compound  space group  case  method  remark  result  experimental value
Ba4BiI5  Immm  -  r2SCAN meta-GGA  doubtful: the differences between the cells may be largely numerical noise or rounding  CBM effective mass 0.44 m_0  -
HfTiMo2O10  P-1  -  DFT (PBEsol)  -  static relative permittivity 32.4  -
SiC  P3m1  sheared by +2.25% between the [11-20] and [0001] axes  HSE06 hybrid DFT  -  computed VBM–CBM gap 2.51 eV  unstrained SiC (4H, P63mc): band gap 3.2 eV (indirect)
Mn2Pd3Au3  Pmmm  -  DFT (PBEsol)  -  longitudinal sound velocity vl (polycrystalline) 4.347 km/s; transverse acoustic velocity vT in polycrystalline form 2.167 km/s; θD^el 291.8 K  -